DFT results

Q: What does r²SCAN give for Na3LiBe2F8 in C2/m?
A: The crystal density is 2.70 g/cm³ and the cohesive energy per atom is 4.65 eV per atom.

Q: What does r²SCAN give for TaSi2N4 in R3m?
A: The crystal density is 6.35 g/cm³, the energy relative to competing phases is 109 meV per atom, the cohesive energy per atom is 6.39 eV per atom and the density of states at the Fermi energy is 0.18 per eV per atom.

Q: What does r2SCAN+U give for NbV3O8 in Immm?
A: The crystal density is 4.96 g/cm³ and the energy relative to competing phases is 17 meV per atom.

Q: What does r²SCAN give for Mn4Ga3Ge in I4/mmm?
A: The crystal density is 7.35 g/cm³, the energy relative to competing phases is 29 meV per atom, the cohesive energy per atom is 3.35 eV per atom and the density of states at the Fermi energy is 0.36 per eV per atom.

Experimentally, Mg3Sb2 (α, P-3m1) has a density of 4.01 g/cm³ (calculated from X-ray cell).
Task: estimate the r²SCAN result for trimagnesium diantimonide in C2/m, #12.
Answer: crystal density 3.70 g/cm³, energy relative to competing phases 15 meV per atom and cohesive energy per atom 2.55 eV per atom

Task: estimate the r²SCAN result for Al8Si15As9 in P3m1, #156.
Answer: crystal density 3.14 g/cm³ and density of states at the Fermi energy 0.03 per eV per atom

Task: estimate the r²SCAN result for chalcopyrite Ga0.5Al0.5P.
Answer: crystal density 3.23 g/cm³, energy relative to competing phases 3 meV per atom and cohesive energy per atom 3.94 eV per atom

Q: What does r²SCAN give for Nb2CaCN2 in P63/mmc, #194?
A: The crystal density is 6.22 g/cm³, the energy relative to competing phases is 1 meV per atom, the cohesive energy per atom is 6.50 eV per atom and the density of states at the Fermi energy is 0.18 per eV per atom.

Task: estimate the r²SCAN result for PbSbTe3 in Cm.
Answer: crystal density 6.89 g/cm³, energy relative to competing phases 79 meV per atom, cohesive energy per atom 2.62 eV per atom and density of states at the Fermi energy 0.36 per eV per atom

Q: What does r²SCAN give for yttrium(II) oxide in P4/nmm, #129?
A: The crystal density is 6.29 g/cm³, the cohesive energy per atom is 6.48 eV per atom and the density of states at the Fermi energy is 0.346 per eV per atom.

Q: What does HSE06 give for Ga3In3TeSe5Cl6 in P-1, #2?
A: The crystal density is 3.87 g/cm³ and the energy relative to competing phases is 22 meV per atom.

Q: What does r²SCAN give for Al3SiCN3 in P3m1, #156?
A: The crystal density is 3.25 g/cm³, the energy relative to competing phases is 24 meV per atom and the cohesive energy per atom is 5.95 eV per atom.

Q: What does r²SCAN give for Sr2BaGe3O9 in P-1, #2?
A: The crystal density is 4.82 g/cm³, the energy relative to competing phases is -11 meV per atom and the cohesive energy per atom is 5.38 eV per atom.

Q: What does vdW-DF3-opt2 give for Sn2PbAs2 in R-3m, #166?
A: The crystal density is 7.35 g/cm³, the energy relative to competing phases is -10 meV per atom and the density of states at the Fermi energy is 0.29 per eV per atom.

Task: estimate the r²SCAN result for Al2Fe3Gd in P6/mmm, #191.
Answer: crystal density 6.61 g/cm³, energy relative to competing phases 60 meV per atom, cohesive energy per atom 4.43 eV per atom and density of states at the Fermi energy 0.45 per eV per atom

Q: What does r2SCAN+rVV10 give for In2HgS3I2 in C2, #5?
A: The crystal density is 5.30 g/cm³, the energy relative to competing phases is 74 meV per atom and the cohesive energy per atom is 2.81 eV per atom.

Task: estimate the r²SCAN result for Al5RhRuSi in P-6m2, #187.
Answer: crystal density 5.11 g/cm³, energy relative to competing phases 51 meV per atom, cohesive energy per atom 4.89 eV per atom and density of states at the Fermi energy 0.30 per eV per atom

Experiment gives NaS2 (I-42d) a density of 2.08 g/cm³.
Q: What does r2SCAN+rVV10 give for NaS2 in I-42d?
A: The crystal density is 2.20 g/cm³, the energy relative to competing phases is -11 meV per atom and the cohesive energy per atom is 3.15 eV per atom.

Task: estimate the r²SCAN result for Bi2Sn5Ni6Hf5Sc2Ca2Te2 in I-4m2, #119.
Answer: crystal density 8.55 g/cm³, cohesive energy per atom 4.94 eV per atom and density of states at the Fermi energy 0.066 per eV per atom

Task: estimate the r²SCAN result for SnBiAsTe in R3m.
Answer: crystal density 7.21 g/cm³, energy relative to competing phases 9 meV per atom, cohesive energy per atom 2.81 eV per atom and density of states at the Fermi energy 0.04 per eV per atom

Task: estimate the r²SCAN result for AlMgLiP2 in I-4, #82.
Answer: crystal density 2.09 g/cm³, energy relative to competing phases 67 meV per atom and cohesive energy per atom 3.50 eV per atom

Task: estimate the r²SCAN result for Zn5Cu9 in R-3m, #166.
Answer: crystal density 8.74 g/cm³, energy relative to competing phases 49 meV per atom, cohesive energy per atom 3.07 eV per atom and density of states at the Fermi energy 0.26 per eV per atom

Task: estimate the r²SCAN result for LuDy3O6 in Ia-3, #206.
Answer: crystal density 8.61 g/cm³ and energy relative to competing phases 2 meV per atom

Task: estimate the PBEsol result for Ti2TaVC4 in P63/mmc.
Answer: crystal density 7.92 g/cm³, energy relative to competing phases 29 meV per atom and density of states at the Fermi energy 0.10 per eV per atom